Within r2SCAN+U, RbMnPO4 (P21) is found to have a shear modulus of 16.5 GPa, a Young's modulus of 43.3 GPa, a Poisson ratio of 0.31, a density of 3.49 g/cm³, a hydrostatic bulk modulus of 36.9 GPa and a universal anisotropy index of 0.61.